Ru(chd)(CO)3/HCOOH thermal ALD process for Ru on Ru(10-15), doses: 10 Pa for 2 s then 100 Pa for 10 s, with 5 s purges, chd: 1,3-cyclohexadiene by a mean-field microkinetic model on RPBE//rev-vdW-DF2 (worse than guessing on published processes) (remark: this model missed its lab check; every site acts as a step edge in the model; the precursor already loosens a ligand as it lands; the model has no sink for the precursor's carbon, so any that stays limits growth; self-limited growth) -> net Ru GPC at 200 °C 2.7 atoms/nm²